Simulation summary

At the r2SCAN level, the interstitial O2 molecule in In2O3 (amorphous) (cavity-adjacent position occupied in the 0 charge state by spin-triplet O2, both O atoms uncoordinated by metal) (remark: a learned potential made the glass; not checked against measurements, and a related check on crystals missed; one site in one model; in a larger cell the conduction band may take its electrons) shows an effective U parameter (correlation energy) of 0.49 eV.
According to r2SCAN+rVV10, the reaction GeH2(g) + H* → GeH3* (insertion in a surface bond) at a surface Si atom on H-covered Si(111) (1.15 nm² cell) (remark: not checked against measurements) has a reactant adsorption energy (negative if bound) of -0.94 eV and a reaction energy ΔE_r with respect to the isolated reactants of -2.30 eV.